With DFT-r2SCAN, we obtain for the (10-12) surface of YZrOs4 (#186) a surface energy σ of 2.4 J m⁻².

Calculations on the (100) surface of Sb3TeSe3 (I-43m) with r2SCAN+rVV10 yield a surface energy σ of 0.3 J m⁻².

Calculations on Cu4SiS4 (Pnma) with DFT-HSE06 yield a theoretical E_gap of 2.1 eV.

Calculations on Pb2Mn5O12 (P-1) with r2SCAN+U+rVV10 yield a layer exfoliation energy of 29.3 meV/Å^2 and an exfoliation energy excluding the vdW contribution of 14.2 meV/Å^2.